Simulation summary

r2SCAN predicts that a Zn atom (bonded to 4 O; 2.95 Å from the defect) at interstitial H (charge -1; as a hydroxyl; nearest metals Ga at 2.5 Å, In at 2.7 Å, In at 2.9 Å, In at 2.9 Å and Zn at 3.0 Å) in InGaZnO₄ (amorphous) (remark: not checked against measurements; a learned potential made the glass; it may ionize in a larger cell; metals trap two of the electrons, and in HSE06 such forms are almost never as stable as charge +1; includes a lasting rearrangement of the glass; without the cell's charged background, about 0.2 eV higher per unit of positive charge; with the core hole its sign may differ) has an initial-state Zn 1s binding-energy shift (relative to its element's mean in the defect-free film) of 0.03 eV and an initial-state Zn 1s binding-energy shift (relative to the same atom without the defect) of 0.02 eV.